Computed values

With r2SCAN, we obtain for the recoil ejection of H3O from the surface of (101) surface of α-cristobalite SiO₂ bearing 4.9 single silanols per nm², with 2.5 HCl per nm² added (1.63 nm² cell at 0 K, H₃O (no covalent bonds to the surface, O 0.99 Å under the highest atom) kicked as a whole along the outward normal) an average intra-group O-H bond length before the kick of 1.03 Å, a H-Cl distance at its nearest contact with the surface (before the kick) of 1.75 Å, an initial net Bader charge of the group of 0.71 e and a Bader charge on the kicked O atom before the kick of -1.40 e.